DFT results

V₆Cr₅Rh (#71) / r2SCAN meta-GGA / formation energy -0.11 eV per atom
NaCmNb₄O₁₂ (#139) / r2SCAN meta-GGA / electrons per atom (filled shells, Cm 6d) 1.0 / band centre from the valence band top (filled shells, Cm 6d) -3.23 eV / electrons per atom (filled shells, Cm 5f) 7.1 / band centre from the valence band top (filled shells, Cm 5f) -1.42 eV / electrons per atom (filled shells, Nb 4d) 2.4 / band centre from the valence band top (filled shells, Nb 4d) -4.19 eV
Sc₅NbN₆ (#12) / r2SCAN meta-GGA / field gradient Vzz (Nb) 0.52 ×10²¹ V/m² / field gradient's asymmetry (Nb) 0.53 / quadrupole coupling size (Nb) 4.00 MHz / highest NQR line (Nb) 0.651 MHz
Ti₈AlSb₂ (#12) / r2SCAN meta-GGA / nearest neighbours (Ti–Ti) 2.72 Å / nearest neighbours (Ti–Al) 2.80 Å / nearest neighbours (Ti–Sb) 2.82 Å
LaRh2P (Cmmm) / r2SCAN meta-GGA / nearest neighbours (Rh–P) 2.29 Å / nearest neighbours (La–Rh) 3.04 Å
Ba₂CuZn (#38) / r2SCAN meta-GGA / mean Bader basin volume (Ba) 36.5 Å³ / mean Bader basin volume (Cu) 33.0 Å³ / mean Bader basin volume (Zn) 33.2 Å³
K₂ReI₆ (#14) / r2SCAN+rVV10 / electron density of states mass 2.3 m_e / effective density of conduction states at 300 K 8.5e+19 per cm³ / distance to the next conduction band of its spin 0.11 eV / hole mass 3.1 m_e / hole density of states mass 3.3 m_e / effective density of valence states at 300 K 1.5e+20 per cm³
LaNiPtSn2 (P21/m) / r2SCAN meta-GGA / resistivity times mean free path along worst axis 29.0 ×10⁻¹⁶ Ω m²